- a-SiO$_{2}$ (1 OH per 6 Si, Si$_{36}$O$_{75}$H$_{6}$ supercell), reaction Si-O + H2S → Si-SH + H-O of one molecule with one Si-O bond, local geometry of one site selected for a low transition state: Si–O 1.63 Å, Si–O–Si 136°, 4 O nearest neighbours at the attacked Si, 2 Si at the leaving O: PBE0-D3(BJ) on r2SCAN+rVV10 geometries (remark: the glass is a bond-switching model) computed E$_{LUMO}$ − E$_{HOMO}$ at Γ for the starting cell without the molecule 8.26 eV, computed Γ-point band gap of the supercell in the pre-reaction complex 6.58 eV, computed Γ-point band gap of the cell at the transition state 7.44 eV, computed E$_{g}$(Γ) of the product cell 6.45 eV
- amorphous SiOCN with 11 at.% H (Si$_{40}$O$_{40}$N$_{18}$C$_{10}$H$_{14}$ model), reaction Si-C + HCl → Si-Cl + H-C of one molecule with one Si-C bond, 1.88 Å bond taken as typical, attacked Si (2 O, 1 N, 1 C), leaving C (4 Si, at 105°, 111° and 122° to the bond): PBE0-D3(BJ) on r2SCAN+rVV10 geometries (remark: the glass is a bond-switching model; the highest of 2 saddles; a higher saddle may lie on the way) computed Γ-point band gap of the cell at the transition state 5.29 eV
- amorphous CaMgSi2O6, reaction Si-O + NH3 → Si-NH2 + H-O of one molecule with one Si-O bond, at one 1.62 Å bond picked for a low transition state, with the attacked Si bonded to 4 O, and the leaving O to 1 Si, 2 Mg and 1 Ca at angles of 77°, 96° and 147° to the bond: r2SCAN+rVV10 (remark: a learned potential made the glass; the attacked bond doesn't fully break) computed E$_{g}$(Γ) of the product cell 3.87 eV
- amorphous MgSiO3, reaction Si-O + HCl → Si-Cl + H-O of one molecule with one Si-O bond, at one 1.62 Å bond picked for a low product, with the attacked Si bonded to 4 O, and the leaving O to 1 Si and 2 Mg at angles of 93° and 145° to the bond: PBE0-D3(BJ) on r2SCAN+rVV10 geometries (remark: a learned potential made the glass; the molecule splits at another bond first) computed E$_{g}$(Γ) of the product cell 6.41 eV